Calculated properties

formula, symmetry, case, theory, remark, result
ULiBO5, No. 14, -, HSE06 hybrid DFT, -, computed largest Eg near the Fermi energy 4.016 eV; computed energy gap between occupied and unoccupied states 4.016 eV
K2UF6, P-62m, -, HISS, doubtful, computed largest Eg near the Fermi energy 5.288 eV
Ca2PtAl3, P63/mmc, -, HSE06 hybrid DFT, -, DOS within ~0.4 eV of EF 0.278 states/eV per atom
calcium digermanide, -, "film, in (11-20) orientation,, ~10 Å thick, outermost Ca replaced by Sr", DFT (PBEsol), -, DOS within ~0.2 eV of EF 0.518 states/eV per atom
GaIn3P4, No. 24, "Zn atom occupying an In lattice site (site 3 of 3), 1 out of 12", r2SCAN meta-GGA, -, a 5.737 angstrom; lattice parameter b 5.756 angstrom; cell length c 23.13 angstrom; average bond length at the dopant site (4 nearest neighbors) 2.389 angstrom; relative change in mean atomic volume -1.659 %
Ge3Si2C, No. 156, "neutral C vacancy defect, 24-atom supercell, referenced to the pure elements", r2SCAN meta-GGA, -, formation energy -1.71 eV
AuSr6N, No. 12, -, HSE06 hybrid DFT, -, DOS within ~0.4 eV of EF 0.616 states/eV per atom
ZrBaAs2O8, No. 12, "Y atom occupying a Ba lattice site, 1 out of 4", HSE06 hybrid DFT, doubtful: it includes the strain energy of another functional's geometry, substitution energy 2.14 eV